{"formula": "Mg-Zn compound Mg4Zn3", "sg": "P63/m", "xc": "r²SCAN", "PDOS(EF) of zinc 3d orbitals per eV per atom of Zn": 0.004}
{"formula": "CsCoFe2Cl8", "sg": "P-1", "xc": "r2SCAN+U+rVV10", "PDOS(EF) of cobalt 3d orbitals per eV per atom of Co": 0.034, "PDOS(EF) of iron 3d orbitals per eV per atom of Fe": 2.96, "PDOS(EF) of chlorine 3p orbitals per eV per atom of Cl": 0.20}
{"formula": "Sr-Ca-Y-Pd compound SrCa2YPd", "sg": "P4/mmm", "xc": "r²SCAN", "PDOS(EF) of strontium 4d orbitals per eV per atom of Sr": 0.81, "PDOS(EF) of calcium 3d orbitals per eV per atom of Ca": 0.33, "PDOS(EF) of yttrium 4d orbitals per eV per atom of Y": 0.92, "PDOS(EF) of palladium 4d orbitals per eV per atom of Pd": 0.060}
{"formula": "Hf-Ni-Au-Al compound Hf3NiAu2Al3", "sg": "P-62m", "xc": "r²SCAN", "PDOS(EF) of hafnium 5d orbitals per eV per atom of Hf": 0.53, "PDOS(EF) of nickel 3d orbitals per eV per atom of Ni": 0.19, "PDOS(EF) of gold 5d orbitals per eV per atom of Au": 0.081, "PDOS(EF) of aluminum 3p orbitals per eV per atom of Al": 0.24}
{"formula": "BaNi12B6 (barium nickel boride)", "sg": "R-3m", "xc": "r²SCAN", "PDOS(EF) of barium 5d orbitals per eV per atom of Ba": 0.23, "PDOS(EF) of nickel 3d orbitals per eV per atom of Ni": 0.50, "PDOS(EF) of boron 2p orbitals per eV per atom of B": 0.30}
{"formula": "Y-Ir-Al compound Y2Ir2Al3", "sg": "C2/m", "xc": "r²SCAN", "PDOS(EF) of yttrium 4d orbitals per eV per atom of Y": 0.55, "PDOS(EF) of iridium 5d orbitals per eV per atom of Ir": 0.27, "PDOS(EF) of aluminum 3p orbitals per eV per atom of Al": 0.36}
{"formula": "La4Ir2Ge (lanthanum iridium germanide)", "sg": "I-42d", "xc": "r²SCAN", "PDOS(EF) of lanthanum 5d orbitals per eV per atom of La": 0.89, "PDOS(EF) of lanthanum 4f orbitals per eV per atom of La": 0.086, "PDOS(EF) of iridium 5d orbitals per eV per atom of Ir": 0.22, "PDOS(EF) of germanium 4s orbitals per eV per atom of Ge": 0.025, "PDOS(EF) of germanium 4p orbitals per eV per atom of Ge": 0.45}
{"formula": "La3Mg2Pd2Si4", "sg": "Immm", "xc": "r²SCAN", "PDOS(EF) of lanthanum 5d orbitals per eV per atom of La": 0.70, "PDOS(EF) of lanthanum 4f orbitals per eV per atom of La": 0.061, "PDOS(EF) of palladium 4d orbitals per eV per atom of Pd": 0.23, "PDOS(EF) of silicon 3p orbitals per eV per atom of Si": 0.37}